Q: What does rev-vdW-DF2//r2SCAN+rVV10 give for hexafluorobutadiene adsorbed on Si(100)-(2×1), with one OH and one H on each dimer, and every OH on the same side of the row (coverage 0.85 per nm², reacted: split into C4F5 (on Si) and F (on Si), 1 C-F bond opened) (remark: not checked against measurements; other products may be lower)?
A: The E_ads for reactive adsorption from the gas phase (negative if exothermic) is -2.60 eV.

Q: What does rev-vdW-DF2//r2SCAN+rVV10 give for BuPO3H2 adsorbed on dried amorphous SiO2, with strained, exposed Si and 1.4 free OH per nm² (coverage 0.69 per nm², reacted: split into C4H10PO3 (on Si) and H (on O), 1 O-H bond opened) (remark: the same calculation in r2SCAN+rVV10 missed its lab check; one small patch, and a learned potential made the glass; the surface is metastable, as it has a lower form; other products may be lower)?
A: The E_ads for reactive adsorption from the gas phase (negative if exothermic) is -3.12 eV.